Simulation summary

crystal, space group, case, theory, remark, result
K2ZrRuO6, Fm-3m, -, HSE06, "doubtful: a missing or small moment may come from starting with too little spin, or none", density of states within about 0.2 eV of the Fermi energy 0.421 states/eV per atom
ordered GaAs0.2Sb0.8, R3m, -, r2SCAN+SOC, -, density of states within about 0.2 eV of the Fermi energy 0.019 states/eV per atom
LaZnCu4, F-43m, lattice parameters set to LaAuCu4 values, r2SCAN+SOC, -, density of states within about 0.2 eV of the Fermi energy 0.473 states/eV per atom
SnSe2, I4/mmm, -, optB88-vdW, doubtful, density of states within about 0.2 eV of the Fermi energy 0.664 states/eV per atom
PtRh3, Pm-3m, -, HSE12s, -, density of states within about 0.2 eV of the Fermi energy 0.944 states/eV per atom; ⟨vF⟩ 5.652 10⁵ m/s
Hf2GaN, P63/mmc, "uniaxial [1-100] strain of +1.5%, laterally clamped", r2SCAN, doubtful, density of states within about 0.2 eV of the Fermi energy 0.292 states/eV per atom
LuCoIn5, P4/mmm, -, MS1, -, density of states within about 0.2 eV of the Fermi energy 0.353 states/eV per atom
Co3CuAl4, P4/mmm, -, HSE06, -, density of states within about 0.2 eV of the Fermi energy 0.240 states/eV per atom; isotropic shear modulus μ (Hill approximation) 121.0 GPa; E_Hill 295.3 GPa; second-order elastic constant C11 330.2 GPa; second-order elastic constant C12 106.9 GPa; second-order elastic constant C13 117.0 GPa
CaCu4As2, R-3m, shear strain of +2.25% between the [0001] and [1-100] directions, PBEsol, -, density of states within about 0.2 eV of the Fermi energy 0.221 states/eV per atom; energy relative to the unstrained structure 0.653 meV atom⁻¹; shearing stress 0.584 GPa
Hf2Pt3Al, R-3m, -, r2SCAN, -, density of states within about 0.2 eV of the Fermi energy 0.800 states/eV per atom; directionally averaged bare plasma frequency 3.215 eV; intraband plasma energy for polarisation parallel to the basal plane 3.044 eV; free-carrier plasma energy in the c direction 3.532 eV; direction-averaged resistivity scaling figure of merit (ρ0λ) 15.83 10⁻¹⁶ Ω m²; ρ0λ within the basal plane 17.27 10⁻¹⁶ Ω m²
TiCu3, Fm-3m, -, LDA, -, density of states within about 0.2 eV of the Fermi energy 0.765 states/eV per atom; ⟨vF⟩ 3.290 10⁵ m/s
2H-TaS2, -, (0001) plane strained biaxially by +3%, LDA, -, "density of states within about 0.2 eV of the Fermi energy 0.865 states/eV per atom; energy relative to the unstrained structure 26.28 meV atom⁻¹; average in-plane normal stress (+ tensile, − compressive) 7.668 GPa"
VTiGe4, C2/m, -, r2SCAN+SOC, -, density of states within about 0.2 eV of the Fermi energy 0.524 states/eV per atom
Hf5Ru3, P4/mmm, -, HSE06, -, density of states within about 0.2 eV of the Fermi energy 0.486 states/eV per atom
La2Rh, R-3m, -, vdW-DF3-opt2, -, density of states within about 0.2 eV of the Fermi energy 1.064 states/eV per atom; ⟨vF⟩ 3.634 10⁵ m/s
TiCuAl4, I4/mmm, -, LDA, -, density of states within about 0.2 eV of the Fermi energy 0.947 states/eV per atom